First-principles data

1. Zr2Ni2Sn [Cmmm, #65]: PET-OMat-S (machine-learned potential) (remark: without LO-TO splitting) highest phonon wavenumber at q = 0 (without LO–TO splitting) 247 cm^-1
2. alpha-Zn2V2O7, +1% equibiaxial strain in (001): PBEsol (remark: without LO-TO splitting) highest phonon wavenumber at q = 0 (without LO–TO splitting) 960 cm^-1
3. B2 PdCu [Pm-3m], -1.5% biaxial strain in the (111) plane, other dimensions held: r2SCAN (remark: without LO-TO splitting) highest phonon wavenumber at q = 0 (without LO–TO splitting) 233 cm^-1
4. CoNi2Al3 [P4/mmm, #123]: PET-OMAD-S (machine-learned potential) (remark: without LO-TO splitting) highest phonon wavenumber at q = 0 (without LO–TO splitting) 360 cm^-1